1. trigonal LaInGe (P3m1, #156): r2SCAN R(450 nm) 51 %, R(550 nm) 49 %, R(633 nm) 47 %, R(650 nm) 47 %
2. orthorhombic TiPd₆Au₂ (Fmmm, #69): r2SCAN R(450 nm) 64 %, R(550 nm) 63 %, R(633 nm) 63 %, R(650 nm) 63 %
3. tetragonal VRh₅Zn₂ (I4/mmm, #139): r2SCAN R(450 nm) 72 %, R(550 nm) 70 %, R(633 nm) 69 %, R(650 nm) 70 %
4. tetragonal BaMg₆Al₂ (P4/mmm, #123): r2SCAN R(450 nm) 71 %, R(550 nm) 70 %, R(633 nm) 73 %, R(650 nm) 72 %
5. orthorhombic Ta₃NiRu₂ (Cmmm, #65): r2SCAN R(450 nm) 52 %, R(550 nm) 52 %, R(633 nm) 53 %, R(650 nm) 53 %
6. rhombohedral Ba₃CaAl₈ (R3m, #160): r2SCAN R(450 nm) 58 %, R(550 nm) 59 %, R(633 nm) 63 %, R(650 nm) 64 %
7. tetragonal La₂Zn₄InGa₃ (P4̄m2, #115): r2SCAN R(450 nm) 58 %, R(550 nm) 56 %, R(633 nm) 58 %, R(650 nm) 57 %
8. tetragonal Ta₃Be₂ (P4/mbm, #127): r2SCAN R(450 nm) 43 %, R(550 nm) 42 %, R(633 nm) 52 %, R(650 nm) 54 %
9. tetragonal Hf₆ZnAl (P4/mmm, #123): r2SCAN R(450 nm) 56 %, R(550 nm) 60 %, R(633 nm) 59 %, R(650 nm) 60 %
10. tetragonal La₂CoGaBi (P4/mmm, #123): r2SCAN+rVV10 R(450 nm) 49 %, R(550 nm) 49 %, R(633 nm) 51 %, R(650 nm) 51 %
11. monoclinic MgAu₃In (P2₁/m, #11): r2SCAN R(450 nm) 68 %, R(550 nm) 75 %, R(633 nm) 76 %, R(650 nm) 76 %
12. hexagonal Zr₃Te₄ (P6₃/m, #176): r2SCAN+rVV10 R(450 nm) 31 %, R(550 nm) 33 %, R(633 nm) 35 %, R(650 nm) 34 %